Calculated properties

When the reaction PH3(g) → PH2* + H* (dissociative adsorption) at the two atoms of one dimer (bare Ge and bare Ge) on clean, fully strained Si₀.₅Ge₀.₅(001)-2×1, lattice-matched in plane to Si (strain −2.0%) (2.36 nm² surface cell) is calculated with RPBE//r2SCAN+rVV10 (remark: not checked against measurements; one random arrangement of the alloy), the reaction energy (from the separated reactants to the product) is -0.80 eV.
We ran scalar-relativistic r2SCAN on an isolated pair of neutral P and Sb atoms (lowest electronic state found, spin-unrestricted) and found that its net number of unpaired spins (0.7 Å apart) is 0.00, its net number of unpaired spins (0.8 Å apart) is 0.00, its net number of unpaired spins (0.9 Å apart) is 0.00, its net number of unpaired spins (1 Å apart) is 0.00, its net number of unpaired spins (1.1 Å apart) is 0.00 and its net number of unpaired spins (1.2 Å apart) is 0.00.
We ran DFT-HSE06 on a threefold-coordinated Ge site (two Ge neighbors, one O neighbor) with Cl added to its dangling bond near the Al₂O₃/Ge(001) boundary (0.8 Å below the upper Al₂O₃/Ge(001) interface (interface 1), in the Ge) (remark: one site in one model; shallow levels aren't counted; a lower structure may be missing) and found that its stable charge across the gap of Ge is 0.00 e.
We ran scalar-relativistic r2SCAN on a neutral V atom interacting with a neutral Sb atom in vacuum (b = 0 trajectory on the lowest electronic state found, as a function of relative translational energy) (remark: not checked against measurements) and found that its distance of closest approach (at 300 eV) is 0.855 Å, its distance of closest approach (at 1000 eV) is 0.610 Å and its distance of closest approach (at 3000 eV) is 0.4278 Å.
When SiH3(NEt2) adsorbed on Ru(0001), with a full layer of H in fcc hollows (coverage 0.99 per nm², intact) is calculated with rev-vdW-DF2 (remark: not checked against measurements), the adsorption energy (negative if bound) is -0.49 eV.
We ran r2SCAN-D4//ωB97X-D3(BJ) on dissociative ionization of gaseous Ni(OH)₂ by electron impact to give Ni(OH) + OH⁺ + 2 e⁻ (remark: not checked against measurements) and found that its thermochemical threshold energy at 0 K is 17.22 eV.
When a single boron solute atom on a substitutional site 3.1 Å below the (100) surface of tungsten (structural relaxation displaces boron from the site) is calculated with rev-vdW-DF2 (remark: this method missed its lab check on pure metals), the substitution energy (B taken from gaseous BH3 minus 3/2 H2, W returned to solid W) is 1.23 eV and the segregation energy (from the like site 4.6 Å deep, negative if this site is favored) is -0.68 eV.
We ran CCSD(T)//PBE0-D3(BJ) on the gas-phase reaction BCl3 + HF → BFCl2 + HCl (remark: not checked against measurements; the barrier from the reactants' complex may be much higher) and found that its activation enthalpy at 298 K (one step, from separated reactants) is 69.2 kJ/mol.